{"formula": "BeAs₂", "sg": "C2/c", "case": "(001) surface plane, top layer BeAs, then 2 As", "xc": "r2SCAN", "occupied surface-state level above the bulk VBM [eV]": 0.12, "direction-averaged surface stress (tensile positive) [N/m]": 0.8}
{"formula": "rock-salt quicklime", "case": "(210) surface plane, top layer half a layer of CaO, then CaO", "xc": "r2SCAN", "occupied surface-state level above the bulk VBM [eV]": 0.34, "bulk CBM minus lowest unoccupied surface-state energy [eV]": 0.77, "direction-averaged surface stress (tensile positive) [N/m]": 1.0}
{"formula": "Ca₂SeS", "sg": "R-3m", "case": "(10-17) surface plane, top layer half a layer of Se, then Ca", "xc": "r2SCAN", "occupied surface-state level above the bulk VBM [eV]": 0.26, "direction-averaged surface stress (tensile positive) [N/m]": 0.3}
{"formula": "Na₂GeTeO₆", "sg": "P-31c", "case": "(11-24) surface plane, top layer NaO, then GeTeO₄", "xc": "r2SCAN", "occupied surface-state level above the bulk VBM [eV]": 0.36, "bulk CBM minus lowest unoccupied surface-state energy [eV]": 0.24, "direction-averaged surface stress (tensile positive) [N/m]": 0.4}
{"formula": "arsenopyrite-type RuSbTe", "sg": "P2₁/c", "case": "(010) surface plane, top layer SbTe, then 2 Ru", "xc": "r2SCAN", "occupied surface-state level above the bulk VBM [eV]": 0.27, "bulk CBM minus lowest unoccupied surface-state energy [eV]": 0.19, "direction-averaged surface stress (tensile positive) [N/m]": 0.2}
{"formula": "thortveitite-type manganese(II) pyrophosphate", "case": "(11-1) surface plane, top layer half a layer of O, then O and Mn", "xc": "r2SCAN+U", "occupied surface-state level above the bulk VBM [eV]": 0.74, "bulk CBM minus lowest unoccupied surface-state energy [eV]": 0.16, "direction-averaged surface stress (tensile positive) [N/m]": 0.5}
{"formula": "RuSeS", "sg": "P2₁3", "case": "(110) surface plane, top layer S, then Ru₂SeS", "xc": "r2SCAN", "occupied surface-state level above the bulk VBM [eV]": 0.24, "bulk CBM minus lowest unoccupied surface-state energy [eV]": 0.25, "direction-averaged surface stress (tensile positive) [N/m]": 0.1}
{"formula": "Mg3CdO4", "sg": "Pmn21", "case": "(010) surface, ending in MgCdO over O", "xc": "r2SCAN", "occupied surface-state level above the bulk VBM [eV]": 0.42, "direction-averaged surface stress (tensile positive) [N/m]": -1.0}
{"formula": "Mg₃ZnO₄", "sg": "Cm", "case": "(010) surface plane, top layer Mg₃ZnO₄, then Mg₃ZnO₄", "xc": "r2SCAN", "occupied surface-state level above the bulk VBM [eV]": 0.12, "direction-averaged surface stress (tensile positive) [N/m]": -0.3}
{"formula": "TbCrTeO6", "sg": "P-31c", "case": "(10-10) surface, ending in Cr (out of CrTe) over half a plane of O, half a plane of O, Te (out of CrTe) and Tb2O4", "xc": "r2SCAN+U", "remark": "4f levels left out", "occupied surface-state level above the bulk VBM [eV]": 0.13, "bulk CBM minus lowest unoccupied surface-state energy [eV]": 0.98, "direction-averaged surface stress (tensile positive) [N/m]": -0.3}
{"formula": "BiMg₂VO₆", "sg": "Cmcm", "case": "(010) surface plane, top layer 2 O, then V", "xc": "r2SCAN", "occupied surface-state level above the bulk VBM [eV]": 1.03, "direction-averaged surface stress (tensile positive) [N/m]": -0.2}
{"formula": "C7H7LaN2O8", "sg": "P-1", "case": "(01-1) surface, ending in O over H (out of HN), CH, O (out of HO), half a plane of C, CO, H (out of HO), N (out of HN), N and C", "xc": "r2SCAN+rVV10", "occupied surface-state level above the bulk VBM [eV]": 0.94, "direction-averaged surface stress (tensile positive) [N/m]": -0.1}
{"formula": "CoSO4", "sg": "Pnma", "case": "(011) surface, ending in O over half a plane of Co and O", "xc": "r2SCAN+U", "occupied surface-state level above the bulk VBM [eV]": 0.23, "bulk CBM minus lowest unoccupied surface-state energy [eV]": 0.14, "direction-averaged surface stress (tensile positive) [N/m]": -0.5}
{"formula": "inverse spinel nickel gallate", "sg": "P4₁22", "case": "(100) surface plane, top layer half a layer of O, then half a layer of Ga₂O₂ and NiGa₃O₄", "xc": "r2SCAN+U", "occupied surface-state level above the bulk VBM [eV]": 0.23, "direction-averaged surface stress (tensile positive) [N/m]": -0.5}
{"formula": "chalcopyrite MgSnP₂", "case": "(001) surface plane, top layer half a layer of P, then MgSn", "xc": "r2SCAN", "occupied surface-state level above the bulk VBM [eV]": 0.62, "bulk CBM minus lowest unoccupied surface-state energy [eV]": 0.62, "direction-averaged surface stress (tensile positive) [N/m]": 1.0}
{"formula": "K4ThMo4O16", "sg": "I41/a", "case": "(001) surface, ending in 2 O over 2 O and 4 O", "xc": "r2SCAN", "occupied surface-state level above the bulk VBM [eV]": 0.34, "direction-averaged surface stress (tensile positive) [N/m]": 0.0}
{"formula": "yttrium borate", "sg": "Cmcm", "case": "(310) surface plane, top layer 2 B, then 2 O", "xc": "r2SCAN", "occupied surface-state level above the bulk VBM [eV]": 0.57, "bulk CBM minus lowest unoccupied surface-state energy [eV]": 0.62, "direction-averaged surface stress (tensile positive) [N/m]": 1.0}
{"formula": "Sr₃ScCrO₆", "sg": "R-3c", "case": "(10-11) surface plane, top layer half a layer of Cr, then O", "xc": "r2SCAN+U", "occupied surface-state level above the bulk VBM [eV]": 0.18, "bulk CBM minus lowest unoccupied surface-state energy [eV]": 1.81, "direction-averaged surface stress (tensile positive) [N/m]": -0.2}
{"formula": "LuMoO₄", "sg": "C2/c", "case": "(11-1) surface plane, top layer half a layer of O, then Mo", "xc": "r2SCAN+U", "occupied surface-state level above the bulk VBM [eV]": 0.16, "direction-averaged surface stress (tensile positive) [N/m]": -1.4}
{"formula": "Zn₂InPN₄", "sg": "Pmn2₁", "case": "(010) surface plane, top layer Zn₂N₂, then N", "xc": "r2SCAN", "occupied surface-state level above the bulk VBM [eV]": 0.29, "direction-averaged surface stress (tensile positive) [N/m]": -0.5}
{"formula": "Y₂MoO₆", "sg": "P4₂/mnm", "case": "(100) surface plane, top layer O, then 2 O", "xc": "r2SCAN", "occupied surface-state level above the bulk VBM [eV]": 0.23, "direction-averaged surface stress (tensile positive) [N/m]": -0.1}
{"formula": "C₁₂H₁₀Eu₂O₁₆", "sg": "P-1", "case": "(010) surface plane, top layer O, then O and EuH", "xc": "r2SCAN+rVV10", "occupied surface-state level above the bulk VBM [eV]": 0.22, "direction-averaged surface stress (tensile positive) [N/m]": 0.4}
{"formula": "Ba₂TaMoO₆", "sg": "Fm-3m", "case": "(110) surface plane, top layer 2 O, then Ba₂TaMoO₂", "xc": "r2SCAN+U", "occupied surface-state level above the bulk VBM [eV]": 0.35, "bulk CBM minus lowest unoccupied surface-state energy [eV]": 0.65, "direction-averaged surface stress (tensile positive) [N/m]": -1.2}
{"formula": "NaTmS2", "sg": "R-3m", "case": "(10-11) surface, ending in half a plane of Na over S", "xc": "r2SCAN", "remark": "4f levels left out", "occupied surface-state level above the bulk VBM [eV]": 0.12, "direction-averaged surface stress (tensile positive) [N/m]": 0.2}
{"formula": "Ba₂Pd(AsO₄)₂", "sg": "C2/m", "case": "(20-1) surface plane, top layer Ba, then O", "xc": "r2SCAN", "occupied surface-state level above the bulk VBM [eV]": 0.19, "direction-averaged surface stress (tensile positive) [N/m]": -0.4}
{"formula": "Mg₂AsN₃", "sg": "Cmc2₁", "case": "(110) surface plane, top layer N, then MgAsN", "xc": "r2SCAN", "occupied surface-state level above the bulk VBM [eV]": 0.13, "bulk CBM minus lowest unoccupied surface-state energy [eV]": 0.48, "direction-averaged surface stress (tensile positive) [N/m]": -1.1}
{"formula": "samarium borate", "sg": "P-1", "case": "(001) surface plane, top layer 2 O, then Sm", "xc": "r2SCAN", "remark": "4f levels left out", "occupied surface-state level above the bulk VBM [eV]": 0.34, "bulk CBM minus lowest unoccupied surface-state energy [eV]": 0.34, "direction-averaged surface stress (tensile positive) [N/m]": 1.7}
{"formula": "C₅H₁₀N₇NaO₂", "sg": "P-1", "case": "(101) surface plane, top layer H₂O, then N", "xc": "r2SCAN+rVV10", "occupied surface-state level above the bulk VBM [eV]": 0.26, "bulk CBM minus lowest unoccupied surface-state energy [eV]": 0.10, "direction-averaged surface stress (tensile positive) [N/m]": 0.2}
{"formula": "RbBaTaS₄", "sg": "Pnma", "case": "(100) surface plane, top layer Rb, then 2 S, S, Ta and BaS", "xc": "r2SCAN+rVV10", "occupied surface-state level above the bulk VBM [eV]": 0.41, "direction-averaged surface stress (tensile positive) [N/m]": 0.2}
{"formula": "orthorhombic ZnGeN2", "sg": "Pna21", "case": "(110) surface, ending in ZnN over Zn", "xc": "r2SCAN", "occupied surface-state level above the bulk VBM [eV]": 1.16, "bulk CBM minus lowest unoccupied surface-state energy [eV]": 0.28, "direction-averaged surface stress (tensile positive) [N/m]": -0.8}
{"formula": "Sr2AlSbO6", "sg": "Fm-3m", "case": "(311) surface, ending in half a plane of Sb over SrO3", "xc": "r2SCAN", "occupied surface-state level above the bulk VBM [eV]": 0.57, "direction-averaged surface stress (tensile positive) [N/m]": 0.8}
{"formula": "palmierite-type barium orthophosphate", "case": "(01-15) surface plane, top layer 3 O, then O", "xc": "r2SCAN", "occupied surface-state level above the bulk VBM [eV]": 0.31, "bulk CBM minus lowest unoccupied surface-state energy [eV]": 0.80, "direction-averaged surface stress (tensile positive) [N/m]": 0.7}